trigonal Ga$_{6}$P$_{4}$AsSb in P3m1, trigonal, Ge incorporated on the P sublattice (site 4 of 4), 1 in 16 | HSE06 (remark: doubtful) | calculated widest DOS gap near the Fermi level E$_{F}$ 0.903 eV | total spin magnetic moment of the cell 0.000 Bohr magnetons | largest local magnetic moment (spin contribution) 0.000 Bohr magnetons
rhombohedral InTeS$_{2}$ in R$\bar{3}$m, rhombohedral, (10$\bar{1}$0)-oriented surface, 6.5 Å film | HSE06 (remark: doubtful) | DOS near E$_{F}$ (about ±0.2 eV) 0.244 states/eV per atom
Mg2Au2Ag in P4/mbm, (101) surface, 11.9 Å film | HISS | calculated bandgap 0.0 eV
TiSbSe4 in C2/m | rVV10 (remark: without LO-TO splitting) | highest optical phonon frequency at Γ 249 cm^-1
tetragonal SrMgZnGa$_{2}$ in I$\bar{4}$m2, tetragonal | LDA | DOS near E$_{F}$ (about ±0.4 eV) 0.416 states/eV per atom
rhombohedral ordered In$_{0.5}$Ga$_{0.5}$P in R3m, rhombohedral, neutral P on the In site (site 1 of 4), 48-atom cell | r2SCAN+rVV10 | total spin magnetic moment of the cell 0.000 Bohr magnetons | largest local magnetic moment (spin contribution) 0.000 Bohr magnetons
hexagonal ordered Li$_{3}$As$_{0.5}$Sb$_{0.5}$ in P$\bar{6}$m2, hexagonal, (11$\bar{2}$0)-oriented surface, 9.0 Å film | BLYP | electron affinity (EA) 2.4 eV
hexagonal Mg$_{3}$Y$_{3}$PtPd$_{2}$ in P$\bar{6}$2m, hexagonal, (10$\bar{1}$0)-oriented surface, 12.6 Å film | r2SCAN+SOC | DOS near E$_{F}$ (about ±0.2 eV) 0.784 states/eV per atom
orthorhombic NaO$_{3}$ (sodium ozonide) in Imm2, orthorhombic, (010)-oriented surface, 13.5 Å film | PBEsol | surface energy per unit area 0.5 J/m²
cubic ScHf$_{6}$N$_{8}$ in Fm$\bar{3}$m, cubic, neutral B interstitial defect, 60-atom cell | PBEsol (remark: doubtful) | DOS near E$_{F}$ (about ±0.4 eV) 0.183 states/eV per atom
Ga5Al3P3As5 in P3m1, neutral Ga interstitial, 48-atom cell | r²SCAN | maximum displacement of a host atom from its unrelaxed position 0.115 Å
cubic Ti$_{5}$Rh$_{3}$ in Im$\bar{3}$m, cubic, Cu incorporated on the Rh sublattice, 1 in 12 | PBEsol | ΔE$_{sub}$ 1.6 eV
tetragonal CsCo$_{2}$P$_{2}$ in I4/mmm, tetragonal | MACE-MPA-0 (machine-learned potential) | average volume per atom 20 Å^3/atom
orthorhombic Hf$_{2}$ZrN in Cmmm, orthorhombic, (100)-oriented surface, 4.8 Å film | r2SCAN+SOC | workfunction 4.0 eV
monoclinic LaBiO$_{2}$Se in P2$_{1}$/m, monoclinic, (010)-oriented surface, 8.1 Å film | PBEsol | electron affinity (EA) 2.1 eV
OsTe2 in Pnnm | r²SCAN | ΔE$_{f}$ -0.1 eV atom⁻¹
WMo3S3Se5 in Cm, neutral Mo vacancy (next to 4 S and 2 Se), 24-atom cell | HLE16 | calculated E$_{LUMO}$ − E$_{HOMO}$ 0.199 eV
tetragonal CaLa$_{2}$Pt$_{2}$ in P4/mbm, tetragonal | HSE06 (remark: doubtful: it includes the strain energy of another functional's geometry) | ΔE$_{f}$ -1.0 eV atom⁻¹
Hf$_{3}$Ti$_{2}$Se$_{8}$Te$_{2}$, Sb incorporated on the Se sublattice (site 1 of 8) in a sheet, 1 in 16 | HSE06 (remark: doubtful: it includes the strain energy of another functional's geometry) | ΔE$_{sub}$ 2.2 eV
RuCoNi in I4mm | MACE-MPA-0 (machine-learned potential) (remark: without LO-TO splitting) | highest optical phonon frequency at Γ 217 cm^-1
rhombohedral La$_{2}$ZnCrO$_{6}$ in R$\bar{3}$, rhombohedral, (11$\bar{2}$0)-oriented surface, 8.3 Å film | HSE06 | largest local magnetic moment (spin contribution) 1.750 Bohr magnetons
orthorhombic Ca$_{3}$RhCu in Pmmn, orthorhombic, (001)-oriented surface, 12.9 Å film | PBEsol | surface energy per unit area 0.7 J/m²
tetragonal ZrGa$_{2}$Al in I$\bar{4}$m2, tetragonal | MACE-MPA-0 (machine-learned potential) | ΔE$_{f}$ -0.5 eV atom⁻¹
monoclinic Cs$_{2}$GeBr$_{3}$Cl$_{2}$I in Cm, monoclinic | HSE06 | average volume per atom 37 Å^3/atom